Simulation summary

Q: What does DFT-r2SCAN give for Zn replacing Ga in GaIn3P2Sb2 (#1) (1 in every 4 substituted)?
A: The substitution energy is 0.31 eV.

Q: What does PET-MAD-S 1.6 (machine-learned potential) give for neutral antisite Pd on the La sublattice (8-fold site) in PdLa2Ge2 (#12) (30 atoms per supercell, pure elements as reference)?
A: The E_f is 1.88 eV.